Simulation summary

r2SCAN run on Ca2FeZnN (P4/mmm) finished: spectral reflectance R(λ) at 450 nm = 41 %, spectral reflectance R(λ) at 550 nm = 45 %, spectral reflectance R(λ) at 633 nm = 44 %, spectral reflectance R(λ) at 650 nm = 44 %
r2SCAN run on La3Au4In2 (C2/m) finished: spectral reflectance R(λ) at 450 nm = 45 %, spectral reflectance R(λ) at 550 nm = 54 %, spectral reflectance R(λ) at 633 nm = 58 %, spectral reflectance R(λ) at 650 nm = 58 %
r2SCAN run on ZrRh3Ge2 (P63/mmc) finished: spectral reflectance R(λ) at 450 nm = 48 %, spectral reflectance R(λ) at 550 nm = 44 %, spectral reflectance R(λ) at 633 nm = 44 %, spectral reflectance R(λ) at 650 nm = 45 %
r2SCAN run on LaCuAuSi2 (I-4m2) finished: spectral reflectance R(λ) at 450 nm = 50 %, spectral reflectance R(λ) at 550 nm = 47 %, spectral reflectance R(λ) at 633 nm = 46 %, spectral reflectance R(λ) at 650 nm = 47 %
r2SCAN run on Sc4BiP2 (Cmcm) finished: spectral reflectance R(λ) at 450 nm = 41 %, spectral reflectance R(λ) at 550 nm = 42 %, spectral reflectance R(λ) at 633 nm = 40 %, spectral reflectance R(λ) at 650 nm = 39 %
r2SCAN run on Mg2Pt3Zn (P-3m1) finished: spectral reflectance R(λ) at 450 nm = 54 %, spectral reflectance R(λ) at 550 nm = 60 %, spectral reflectance R(λ) at 633 nm = 65 %, spectral reflectance R(λ) at 650 nm = 66 %
r2SCAN run on V6CoNi (Pm-3) finished: spectral reflectance R(λ) at 450 nm = 62 %, spectral reflectance R(λ) at 550 nm = 71 %, spectral reflectance R(λ) at 633 nm = 71 %, spectral reflectance R(λ) at 650 nm = 71 %
r2SCAN run on CaRu4P12 (Im-3) finished: spectral reflectance R(λ) at 450 nm = 44 %, spectral reflectance R(λ) at 550 nm = 39 %, spectral reflectance R(λ) at 633 nm = 35 %, spectral reflectance R(λ) at 650 nm = 34 %
r2SCAN run on Ca2NiIrN2 (P4_2/mnm) finished: spectral reflectance R(λ) at 450 nm = 34 %, spectral reflectance R(λ) at 550 nm = 41 %, spectral reflectance R(λ) at 633 nm = 46 %, spectral reflectance R(λ) at 650 nm = 48 %
r2SCAN run on Y2PtZn3 (Pmm2) finished: spectral reflectance R(λ) at 450 nm = 50 %, spectral reflectance R(λ) at 550 nm = 69 %, spectral reflectance R(λ) at 633 nm = 70 %, spectral reflectance R(λ) at 650 nm = 70 %
r2SCAN run on LaPS (Pnma) finished: spectral reflectance R(λ) at 450 nm = 33 %, spectral reflectance R(λ) at 550 nm = 31 %, spectral reflectance R(λ) at 633 nm = 31 %, spectral reflectance R(λ) at 650 nm = 31 %
r2SCAN run on V6WMn2 (C2/m) finished: spectral reflectance R(λ) at 450 nm = 58 %, spectral reflectance R(λ) at 550 nm = 61 %, spectral reflectance R(λ) at 633 nm = 60 %, spectral reflectance R(λ) at 650 nm = 61 %